- O diffusion along the coincidence interface of Cu(111) with O-terminated α-quartz SiO2(0001), matched at 4:1 surface cells, rotated by 0°, SiO2 strained by 2.8% and 2.8%: DFT (r2SCAN) (remark: this method missed its lab check; an idealized interface) energy of the substitutional O above the most stable state of O there 0.07 eV, energy of the interstitial O above the most stable state of O there 0.00 eV
- interfacial diffusion of O at the Ir(111)/α-Al2O3(0001) coincidence interface with Al termination, 3:1 supercell match, relative rotation 30°, with the strain (-1.1% and -1.1%) applied to Al2O3: RPBE (remark: the same calculation in r2SCAN missed its lab check; an idealized interface; the cell's two interfaces act on each other across the thin layer) energy of the substitutional O above the most stable state of O there 0.12 eV, energy of the interstitial O above the most stable state of O there 0.00 eV
- O diffusion along the coincidence interface of Cu(111) with Ta-terminated trigonal Ta2N(0001), 13:9 supercell match, relative rotation 13.9°, with the strain (-1.2% and -1.2%) applied to Ta2N: DFT (PBEsol) (remark: the same calculation in r2SCAN missed its lab check; an idealized interface) energy of the substitutional O above the most stable state of O there 0.12 eV, energy of the interstitial O above the most stable state of O there 0.00 eV
- intergranular diffusion of O along the Σ9 (221)[1-10] symmetric tilt boundary in fcc Au: RPBE (remark: the same calculation in r2SCAN missed its lab check) energy of the substitutional O above the most stable state of O there 0.24 eV, energy of the interstitial O above the most stable state of O there 0.00 eV